Simulation summary

Fr2BiF6, (10-11) film, about 8 Å thick (on the ordered crystal's own axes) by r2SCAN-L => work function φ 6.07 eV
ScZr2Bi(001) surface [No. 63], 4.3 Å film by HSE06 => work function φ 3.52 eV
LaAuAl [Imm2], (100) surface, 9.2 Å film by HSE12s (remark: doubtful: it includes the strain energy of another functional's geometry) => γ_surf 1.23 J m⁻²
Zn2SnSe4 [No. 82], lead at the tin position, 1 in 5 by r2SCAN => substitution energy 0.78 eV
RbFeS2O8 [No. 147], neutral interstitial sulfur, 36-atom cell by PBEsol (remark: not the ground state) => net μ_spin per cell 15 μ_B, maximum site-projected spin moment 3.913 μ_B
CdNiC2O6 [No. 148] by r2SCAN+rVV10 => maximum site-projected spin moment 1.711 μ_B
Be2Ge2PAs3 [No. 5] by r2SCAN => lattice parameter a 11.99 Å, unit-cell edge length b 5.352 Å, unit cell dimension c 5.345 Å, density ρ 4.530 g/cc, mean distance to the closest neighbouring atom 2.249 Å, β angle of the conventional unit cell 116.4 degrees
W2Ru5Cu [No. 38] by PBEsol => volume per atom 13.6 Å³/atom